1. La2YTe4 (space group I-42d): r2SCAN+rVV10 interband part of Im ε(ω) at a photon energy of 0.5 eV 8.3, interband part of Im ε(ω) at a photon energy of 0.75 eV 10, interband part of Im ε(ω) at a photon energy of 1 eV 3.6, interband part of Im ε(ω) at a photon energy of 1.25 eV 3.0, interband part of Im ε(ω) at a photon energy of 1.5 eV 2.9, interband part of Im ε(ω) at a photon energy of 2 eV 2.5
2. Ca3IrC4 (space group C2/m): r²SCAN interband part of Im ε(ω) at a photon energy of 0.5 eV 7.1, interband part of Im ε(ω) at a photon energy of 0.75 eV 3.3, interband part of Im ε(ω) at a photon energy of 1 eV 2.9, interband part of Im ε(ω) at a photon energy of 1.25 eV 3.5, interband part of Im ε(ω) at a photon energy of 1.5 eV 5.1, interband part of Im ε(ω) at a photon energy of 2 eV 6.4
3. Sr2RhPt3 (space group R-3m): r²SCAN interband part of Im ε(ω) at a photon energy of 0.5 eV 56, interband part of Im ε(ω) at a photon energy of 0.75 eV 55, interband part of Im ε(ω) at a photon energy of 1 eV 31, interband part of Im ε(ω) at a photon energy of 1.25 eV 30, interband part of Im ε(ω) at a photon energy of 1.5 eV 34, interband part of Im ε(ω) at a photon energy of 2 eV 18
4. LaNiRu (space group Imma): r²SCAN interband part of Im ε(ω) at a photon energy of 3 eV 22, interband part of Im ε(ω) at a photon energy of 5 eV 8.8
5. ZrV2B6 (space group P6/mmm): r²SCAN interband part of Im ε(ω) at a photon energy of 3 eV 13, interband part of Im ε(ω) at a photon energy of 5 eV 10
6. Sc4Si3 (space group I-43d): r²SCAN interband part of Im ε(ω) at a photon energy of 3 eV 14, interband part of Im ε(ω) at a photon energy of 5 eV 6.9
7. Hf3Cu4Si2 (space group P-62m): r²SCAN interband part of Im ε(ω) at a photon energy of 3 eV 16, interband part of Im ε(ω) at a photon energy of 5 eV 10
8. ScZr3Ru4 (space group Pmmm): r²SCAN interband part of Im ε(ω) at a photon energy of 3 eV 20, interband part of Im ε(ω) at a photon energy of 5 eV 13
9. NiPtZn6 (space group Fmmm): r²SCAN interband part of Im ε(ω) at a photon energy of 3 eV 11, interband part of Im ε(ω) at a photon energy of 5 eV 8.8
10. PtZnGa2 (space group Cmcm): r²SCAN interband part of Im ε(ω) at a photon energy of 3 eV 18, interband part of Im ε(ω) at a photon energy of 5 eV 7.9
11. Sc2RuIrGa4 (space group Amm2): r²SCAN interband part of Im ε(ω) at a photon energy of 3 eV 12, interband part of Im ε(ω) at a photon energy of 5 eV 8.7
12. LaSc2Al3 (space group P4/mmm): r²SCAN interband part of Im ε(ω) at a photon energy of 0.5 eV 18, interband part of Im ε(ω) at a photon energy of 0.75 eV 39, interband part of Im ε(ω) at a photon energy of 1 eV 37, interband part of Im ε(ω) at a photon energy of 1.25 eV 40, interband part of Im ε(ω) at a photon energy of 1.5 eV 37, interband part of Im ε(ω) at a photon energy of 2 eV 25
13. WMn5 (space group F-43m): r²SCAN interband part of Im ε(ω) at a photon energy of 3 eV 22, interband part of Im ε(ω) at a photon energy of 5 eV 11
14. Y5S6 (space group C2/m): r²SCAN interband part of Im ε(ω) at a photon energy of 0.5 eV 1.2, interband part of Im ε(ω) at a photon energy of 0.75 eV 11, interband part of Im ε(ω) at a photon energy of 1 eV 12, interband part of Im ε(ω) at a photon energy of 1.25 eV 5.2, interband part of Im ε(ω) at a photon energy of 1.5 eV 2.6, interband part of Im ε(ω) at a photon energy of 2 eV 1.1
15. Ba3Zn2As2P2 (space group C2/m): r2SCAN+rVV10 interband part of Im ε(ω) at a photon energy of 0.5 eV 0.46, interband part of Im ε(ω) at a photon energy of 0.75 eV 0.60, interband part of Im ε(ω) at a photon energy of 1 eV 0.76, interband part of Im ε(ω) at a photon energy of 1.25 eV 1.7, interband part of Im ε(ω) at a photon energy of 1.5 eV 1.9, interband part of Im ε(ω) at a photon energy of 2 eV 4.0
16. CuGe2SiP4 (space group I-42m): r²SCAN interband part of Im ε(ω) at a photon energy of 3 eV 14, interband part of Im ε(ω) at a photon energy of 5 eV 13
17. CsScCl3 (space group P6_3/mmc): r2SCAN+rVV10 interband part of Im ε(ω) at a photon energy of 0.5 eV 0.48, interband part of Im ε(ω) at a photon energy of 0.75 eV 0.26, interband part of Im ε(ω) at a photon energy of 1 eV 0.19, interband part of Im ε(ω) at a photon energy of 1.25 eV 0.21, interband part of Im ε(ω) at a photon energy of 1.5 eV 0.13, interband part of Im ε(ω) at a photon energy of 2 eV 0.19
18. TaNb4Cu4Si4 (space group I4/m): r²SCAN interband part of Im ε(ω) at a photon energy of 3 eV 15, interband part of Im ε(ω) at a photon energy of 5 eV 12
19. Hf2Ge (space group P-62m): r²SCAN interband part of Im ε(ω) at a photon energy of 0.5 eV 40, interband part of Im ε(ω) at a photon energy of 0.75 eV 24, interband part of Im ε(ω) at a photon energy of 1 eV 19, interband part of Im ε(ω) at a photon energy of 1.25 eV 20, interband part of Im ε(ω) at a photon energy of 1.5 eV 27, interband part of Im ε(ω) at a photon energy of 2 eV 27
20. CaAg2In2 (space group C2/m): r²SCAN interband part of Im ε(ω) at a photon energy of 3 eV 10, interband part of Im ε(ω) at a photon energy of 5 eV 3.6
21. BaAg2ZnGa (space group Imm2): r²SCAN interband part of Im ε(ω) at a photon energy of 0.5 eV 66, interband part of Im ε(ω) at a photon energy of 0.75 eV 48, interband part of Im ε(ω) at a photon energy of 1 eV 37, interband part of Im ε(ω) at a photon energy of 1.25 eV 27, interband part of Im ε(ω) at a photon energy of 1.5 eV 32, interband part of Im ε(ω) at a photon energy of 2 eV 16
22. SnSb (space group Cmcm): r2SCAN+rVV10 interband part of Im ε(ω) at a photon energy of 0.5 eV 30, interband part of Im ε(ω) at a photon energy of 0.75 eV 18, interband part of Im ε(ω) at a photon energy of 1 eV 24, interband part of Im ε(ω) at a photon energy of 1.25 eV 29, interband part of Im ε(ω) at a photon energy of 1.5 eV 32, interband part of Im ε(ω) at a photon energy of 2 eV 22
23. Ba3Pd4Ga4 (space group I-43m): r²SCAN interband part of Im ε(ω) at a photon energy of 3 eV 8.8, interband part of Im ε(ω) at a photon energy of 5 eV 5.1
24. Mo9Se11 (space group P63/m): r²SCAN interband part of Im ε(ω) at a photon energy of 3 eV 10, interband part of Im ε(ω) at a photon energy of 5 eV 10